First-principles data

We ran r²SCAN+D3(BJ) on the (110) surface of Ir5ZnAl4 (P4/mmm) (8.4 Å film) and found that its surface energy is 2.79 J m⁻².

We ran HSE on the neutral germanium vacancy (site 3 of 6) in ordered Sn0.25Ge0.75 (R3m) (32-atom simulation cell, Ge-rich chemical potentials) (remark: doubtful: it includes the strain energy of another functional's geometry) and found that its E_form is 2.59 eV.

We ran HSE on TaZn3 (P-6m2) and found that its N(E) within ~0.4 eV of EF is 0.408 states/eV per atom.

When a tantalum-for-tin substitution in stannite Cu2HgSnSe4 (I-42m) (1/4 substitution) is calculated with MACE-MPA-0 (machine-learned potential), the substitution energy is -0.15 eV.